Computed values

- Ag2SnTe3 in Fdd2: DFT-PBEsol bulk modulus B_0 44 GPa
- Ta2NiS4 in P-3m1: rVV10 a 3.390 Å, unit-cell parameter c 12.05 Å, mass density 7.601 g/cm3, average nearest-neighbor distance 2.464 Å, mean interlayer distance 12.05 Å
- FePt2Ni in I-4m2, (100) surface, 3.7 Å film: DFT-r2SCAN average nearest-neighbor distance 2.448 Å, extent of the slab's atomic coordinates along the surface normal 1.911 Å, closest atom–atom distance 2.370 Å
- LuFe2Si2 in I4/mmm: DFT-HSE06 electronic density of states near the Fermi level (within about 0.4 eV) 0.534 states/eV per atom
- TiPtSe3Te in Cm: rev-vdW-DF2 atomic volume 22.9 Å^3/atom
- Al2TaNbO8 in C2, V_O^× center (site 2 of 4), 24-atom cell, μ_i = μ_i(pure element): DFT-PBEsol defect formation enthalpy ΔH_f 5.42 eV
- Pb3SnSSe3(0 1 0) in Cm, 10.6 Å thin film: DFT-HSE06 calculated energy band gap 1.12 eV
- Mg3LaAl8 in P3m1: DFT-HSE06 E_form -0.16 eV/atom
- Au2Sn3 in R-3c: PET-OMat-S (machine-learned potential) single-crystal elastic constant C44 10.06 GPa, Poisson's ratio from the Hill-averaged bulk and shear moduli 0.426, longitudinal sound velocity v_l (polycrystalline) 2.723 km s⁻¹, transverse elastic wave velocity in the polycrystal 0.976 km s⁻¹, Debye temperature from elastic wave velocities 111.6 K
- MgScS2(11-20) in R-3m, 5.4 Å thin film: DFT-PBEsol WF 3.16 eV
- LaYAgZn(1 1 0) in F-43m, 15.5 Å thin film: HSEsol calculated energy band gap 0.00 eV
- SiSb2Te4 in R-3m, nanosheet, 2L: rev-vdW-DF2 (remark: doubtful: the gap is so narrow that the bands may be inverted) m_h* (harmonic average over directions) 0.184 m0